DFT results

With r2SCAN+rVV10, we obtain for an N atom (in C12H31N4W; bonded to 2 C and W) of reacted W(NtBu)2(NMe2)2 (turned into C12H31N4W (with H from the slab, on O)) on α-quartz SiO2(0001) with 9.7 geminal silanols per nm² (coverage 0.70 per nm²) (remark: other products may be lower) a length of the N–C bond of 1.45 Å, a length of the N–W bond of 1.99 Å and a height h above the top non-H atom of the adsorbate-free slab of 2.2 Å.

With RPBE at r2SCAN's lattice, we obtain for N at an interstitial site (Nᵢ) in 4H-silicon carbide (4H host, C1-symmetric defect of net charge -1) a d(N–C) at the defect of 1.440 Å.